Calculated properties

According to PBEsol, scandium gallium nitride (ScGaN2) (space group R-3m, no. 166) (uniaxial ε_[11-20] = +3%, ε⊥ = 0) has a mean distance to the nearest neighbour of 2.159 Å, a shortest distance from Ga to its first shell of neighbours of 2.141 Å and a longest distance from Ga to its first shell of neighbours of 2.192 Å.